r2SCAN on HSE06 geometries predicts that Mo_Hf in monoclinic hafnia (charge -1, spin 3/2, about C1 symmetry, nucleus: Hf with 7 O at 2.03 to 2.24 Å, 3.35 Å from the atom with the most spin) (remark: hardly checked against measurements for such a metal; the isotropic part lacks core polarization) has a ¹⁷⁷Hf Fermi contact hyperfine interaction of 4.58 MHz and a dipolar ¹⁷⁷Hf hyperfine coupling constant T (A∥ = a_iso + 2T) of -0.19 MHz. HSE gives Ga_Hf in ordered Hf₀.₅Zr₀.₅O₂ in Pc (polar orthorhombic phase, Hf and Zr in alternate (001) planes, charge 0, spin 1/2, about C1 symmetry, nucleus: Hf with 7 O at 2.03 to 2.28 Å, 4.7 Å from the atom with the most spin) (remark: a lower, rearranged state exists; the isotropic part lacks core polarization) a ¹⁷⁷Hf Fermi contact hyperfine interaction of 2.52 MHz and a dipolar ¹⁷⁷Hf hyperfine coupling constant T (A∥ = a_iso + 2T) of 0.84 MHz. PBEsol on HSE06 geometries predicts that Oᵢ-Hf_In in IGZO in P2/m (Ga and Zn ordered in rows, charge +2, spin 1/2, on the In site with 6 O at a mean 2.19 Å, about Cs symmetry, nucleus: Hf with 7 O at 2.04 to 2.30 Å, part of the defect, 2.3 Å from the atom with the most spin) (remark: the isotropic part lacks core polarization) has a ¹⁷⁷Hf Fermi contact hyperfine interaction of -6.28 MHz and a dipolar ¹⁷⁷Hf hyperfine coupling constant T (A∥ = a_iso + 2T) of -0.60 MHz. r2SCAN on HSE06 geometries gives V_O-V_O in hafnon (hafnium silicate) (charge -3, spin 1/2, about C1 symmetry, nucleus: Hf with 6 O at 2.19 to 2.68 Å and 1 Hf at 3.06 Å, with the most spin) (remark: hardly checked against measurements for such a metal; the orbital term is left out, and may be large; the isotropic part lacks core polarization) a ¹⁷⁷Hf Fermi contact hyperfine interaction of -32.3 MHz and a dipolar ¹⁷⁷Hf hyperfine coupling constant T (A∥ = a_iso + 2T) of -8.29 MHz.